We ran HSE06 on a hafnium-site vacancy in monoclinic hafnium dioxide (total spin moment of 1 μB in the -1 charge state and 0 μB in the -2 charge state, with a metastable structure in the -1 charge state) (remark: one charge is never the lowest (negative U); such values missed their lab check) and found that its Franck–Condon energy EFC in final charge state -1, from the ground-state geometry of initial charge state -2 is 1.54 eV, its HR factor, q = -1, starting at the q = -2 geometry is 56, its energy of the effective phonon mode at charge -1, 1D configuration coordinate for the -1/-2 transition is 24 meV, its Franck–Condon energy EFC in final charge state -2, from the ground-state geometry of initial charge state -1 is 1.60 eV, its HR factor, q = -2, starting at the q = -1 geometry is 52 and its energy of the effective phonon mode at charge -2, 1D configuration coordinate for the -1/-2 transition is 27 meV.
We ran rev-vdW-DF2//r2SCAN+rVV10 on the reaction O-SiH(NMe2)2* → O-SiH(NMeCH2)* + HNMe2 (hydrogen transfer between ligands; following O-H* + SiH(NMe2)3 → O-SiH(NMe2)2* + HNMe2; the grafted Si is bonded to one O of the surface) on amorphous SiO2 with 4.1 OH per nm² (1.45 nm² cell) (remark: not checked against measurements; one patch of a glass that a learned potential made; other bonds change too) and found that its E_rxn to fully separated products is 2.77 eV, its ΔE_rxn (adsorbed products, before desorption) is 1.40 eV and its desorption energy of the gaseous product is 1.37 eV.